First-principles data

gaseous AgCl, name: silver monochloride / G0W0@ωB97X-D3(BJ)//ωB97X-D3(BJ) (remark: not checked against measurements) / negative of the energy of occupied level 1 relative to vacuum, counted from the highest, degenerate levels grouped: 10.0 eV / negative of the energy of occupied level 2 relative to vacuum, counted from the highest, degenerate levels grouped: 10.4 eV / negative of the energy of occupied level 3 relative to vacuum, counted from the highest, degenerate levels grouped: 13.5 eV / negative of the energy of occupied level 4 relative to vacuum, counted from the highest, degenerate levels grouped: 13.9 eV / negative of the energy of occupied level 5 relative to vacuum, counted from the highest, degenerate levels grouped: 22.9 eV
gaseous RuEt(CO)2, name: dicarbonyl(ethyl)ruthenium / G0W0@ωB97X-D3(BJ)//ωB97X-D3(BJ) (remark: not checked against measurements) / negative of the energy of occupied level 1 relative to vacuum, counted from the highest, degenerate levels grouped: 8.4 eV / negative of the energy of occupied level 2 relative to vacuum, counted from the highest, degenerate levels grouped: 8.7 eV / negative of the energy of occupied level 3 relative to vacuum, counted from the highest, degenerate levels grouped: 8.8 eV / negative of the energy of occupied level 4 relative to vacuum, counted from the highest, degenerate levels grouped: 8.8 eV / negative of the energy of occupied level 5 relative to vacuum, counted from the highest, degenerate levels grouped: 9.1 eV / negative of the energy of occupied level 6 relative to vacuum, counted from the highest, degenerate levels grouped: 9.2 eV
gaseous ZrOBr2, name: dibromooxozirconium / G0W0@ωB97X-D3(BJ)//ωB97X-D3(BJ) (remark: not checked against measurements) / negative of the energy of occupied level 1 relative to vacuum, counted from the highest, degenerate levels grouped: 10.9 eV / negative of the energy of occupied level 2 relative to vacuum, counted from the highest, degenerate levels grouped: 11.0 eV / negative of the energy of occupied level 3 relative to vacuum, counted from the highest, degenerate levels grouped: 11.3 eV / negative of the energy of occupied level 4 relative to vacuum, counted from the highest, degenerate levels grouped: 11.5 eV / negative of the energy of occupied level 5 relative to vacuum, counted from the highest, degenerate levels grouped: 12.5 eV / negative of the energy of occupied level 6 relative to vacuum, counted from the highest, degenerate levels grouped: 12.6 eV
gaseous Zn(acac), name: (acetylacetonato)zinc / G0W0@ωB97X-D3(BJ)//ωB97X-D3(BJ) (remark: not checked against measurements) / negative of the energy of occupied level 1 relative to vacuum, counted from the highest, degenerate levels grouped: 7.4 eV / negative of the energy of occupied level 2 relative to vacuum, counted from the highest, degenerate levels grouped: 8.9 eV / negative of the energy of occupied level 3 relative to vacuum, counted from the highest, degenerate levels grouped: 9.9 eV / negative of the energy of occupied level 4 relative to vacuum, counted from the highest, degenerate levels grouped: 11.4 eV / negative of the energy of occupied level 5 relative to vacuum, counted from the highest, degenerate levels grouped: 12.4 eV / negative of the energy of occupied level 6 relative to vacuum, counted from the highest, degenerate levels grouped: 13.1 eV